Computed values

crystal & symmetry & method & mean distance from the In site to its 3 nearest neighbours [Å] \\
\hline
ordered In0.5Al0.5N & C2, monoclinic & PBEsol & 2.138 \\
InB2N3 & C2/m & rev-vdW-DF2 & 2.149 \\